Simulation summary

La2Pt2Ge3 in P21/m, K substituting for La (9-fold site), 1 in 8 by DFT-r2SCAN → DOS within ~0.4 eV of E<sub>F</sub> 0.377 states/eV per atom
Nb<sub>2</sub>CrMn in P4/mmm, neutral manganese-site vacancy (V<sub>Mn</sub>), 32-atom supercell by DFT (LDA) → DOS within ~0.4 eV of E<sub>F</sub> 0.854 states/eV per atom
MgIr<sub>4</sub>Zn<sub>2</sub>Ga in P4/mmm, neutral gallium antisite on the zinc site (Ga<sub>Zn</sub>) (site 2 of 2), 32-atom supercell by r2SCAN+SOC → DOS within ~0.4 eV of E<sub>F</sub> 0.489 states/eV per atom
MnW<sub>3</sub>B<sub>8</sub> in Pm by DFT (LDA) → DOS within ~0.4 eV of E<sub>F</sub> 0.403 states/eV per atom, maximum spin magnetic moment on a single atom 0.000 μB
Sn<sub>3</sub>Ge<sub>2</sub> in C2, arsenic-for-tin substitution (As<sub>Sn</sub>) (site 1 of 6), 1 out of 18 by DFT-r2SCAN → DOS within ~0.4 eV of E<sub>F</sub> 0.146 states/eV per atom
TiCoPtAl in I-4m2 by DFT-HSE06 (remark: doubtful: the average over energy may be far from the value at the Fermi level itself, and can even change the other way) → DOS within ~0.4 eV of E<sub>F</sub> 0.125 states/eV per atom
Nb<sub>2</sub>WSi<sub>6</sub> in C222 by AM05 → DOS within ~0.4 eV of E<sub>F</sub> 0.307 states/eV per atom
ZrFe4Al8 in I4/mmm, neutral Al vacancy (14-fold site), 26-atom cell by DFT-r2SCAN → DOS within ~0.4 eV of E<sub>F</sub> 0.495 states/eV per atom, spin polarization near E<sub>F</sub> -34.23 %, total spin moment m<sub>s</sub> of the cell 13.6 μB, maximum spin magnetic moment on a single atom 2.119 μB
Ti<sub>4</sub>MoC<sub>4</sub>N in R-3m, neutral interstitial hydrogen atom (H<sub>i</sub>), 40-atom supercell by DFT-r2SCAN → DOS within ~0.4 eV of E<sub>F</sub> 0.272 states/eV per atom
L12 MnPt3 in Pm-3m, Ge substituting for Mn, 1 in 8 by TM → DOS within ~0.4 eV of E<sub>F</sub> 0.759 states/eV per atom, spin polarization near E<sub>F</sub> 23.41 %, total spin moment m<sub>s</sub> of the cell 31.12 μB, maximum spin magnetic moment on a single atom 3.836 μB
YNpH<sub>4</sub> in P4/mmm by DFT-HSE06 (remark: doubtful: the cells may be in different spin or electronic states, so their differences needn't come from the stated change) → DOS within ~0.4 eV of E<sub>F</sub> 0.242 states/eV per atom, spin polarization near E<sub>F</sub> 16.39 %, maximum spin magnetic moment on a single atom 2.932 μB, ΔE<sub>mix</sub> vs. Fm-3m NpH<sub>2</sub> and Fm-3m YH<sub>2</sub> -15.14 meV per atom
ScMnPt<sub>2</sub> in P4/mmm, neutral manganese-site vacancy (V<sub>Mn</sub>), 32-atom supercell by vdW-DF → DOS within ~0.4 eV of E<sub>F</sub> 0.486 states/eV per atom, spin polarization near E<sub>F</sub> -71.68 %, total spin moment m<sub>s</sub> of the cell 27.61 μB, maximum spin magnetic moment on a single atom 3.948 μB
rock salt InP, magnesium-for-indium substitution (Mg<sub>In</sub>), 1 out of 16 by r2SCAN+D4 → DOS within ~0.4 eV of E<sub>F</sub> 0.469 states/eV per atom
Y<sub>4</sub>PtIn<sub>3</sub> in P4/mmm, gold-for-platinum substitution (Au<sub>Pt</sub>), 1 out of 4 by DFT-HSE06 → DOS within ~0.4 eV of E<sub>F</sub> 0.445 states/eV per atom
fct CoPt, bismuth-for-platinum substitution (Bi<sub>Pt</sub>), 1 out of 16 by DFT-PBEsol → DOS within ~0.4 eV of E<sub>F</sub> 1.178 states/eV per atom, spin polarization near E<sub>F</sub> -58.42 %, total spin moment m<sub>s</sub> of the cell 34.4 μB, maximum spin magnetic moment on a single atom 1.881 μB
YPtSi2 in P21/m, neutral Pt-on-Si antisite (3-fold site), 32-atom cell by DFT-r2SCAN → DOS within ~0.4 eV of E<sub>F</sub> 0.318 states/eV per atom
Ag<sub>2</sub>TcI<sub>6</sub> in R-3 by optB88-vdW → DOS within ~0.4 eV of E<sub>F</sub> 0.854 states/eV per atom
ZrHg in P4/mmm, Hf substituting for Zr, 1 in 16 by DFT-PBEsol → DOS within ~0.4 eV of E<sub>F</sub> 0.925 states/eV per atom
PtPdTeSe3 in Pc, neutral Se vacancy (site 1 of 3), 24-atom cell by r2SCAN-L → DOS within ~0.4 eV of E<sub>F</sub> 0.391 states/eV per atom
Sc3NiGa3Ge2 in P31m, Si substituting for Ge, 1 in 6 by DFT-PBEsol → DOS within ~0.4 eV of E<sub>F</sub> 0.473 states/eV per atom
C11b Ti<sub>2</sub>Pd, cadmium-for-titanium substitution (Cd<sub>Ti</sub>), 1 out of 18 by DFT-r2SCAN → DOS within ~0.4 eV of E<sub>F</sub> 0.785 states/eV per atom
Ag<sub>2</sub>CuAl<sub>2</sub> in R3m, nickel-for-copper substitution (Ni<sub>Cu</sub>), 1 out of 7 by DFT-PBEsol → DOS within ~0.4 eV of E<sub>F</sub> 0.314 states/eV per atom
Nb<sub>4</sub>InC<sub>2</sub>P in P-6m2, arsenic-for-phosphorus substitution (As<sub>P</sub>), 1 out of 4 by DFT-PBEsol → DOS within ~0.4 eV of E<sub>F</sub> 0.400 states/eV per atom
Ta<sub>2</sub>W<sub>3</sub>MoN<sub>6</sub> in P3m1 by rMS-RPBEl → DOS within ~0.4 eV of E<sub>F</sub> 0.611 states/eV per atom